Calculated properties

Cu2ZnGeSTe3 in #38 was studied in HSE12, where its calculated band gap equals 0.00 eV.
Within HISS, CaNiSi2 in P63/mmc is found to have a calculated band gap of 0.00 eV.